Simulation summary

formula; symmetry; case; method; remark; result
ordered MoS1.5Te0.5; No. 156; Bi(Te) center, on 1 of 4 sublattice sites; rev-vdW-DF2; doubtful: it includes the strain energy of another functional's geometry; ΔE_sub 1.1 eV
(11-20)-oriented AlGaInN3 surface; No. 156; 9.1 Å slab; PET-OMat-S+D3(BJ) (machine-learned potential); -; surface energy per unit area 1.9 J m⁻²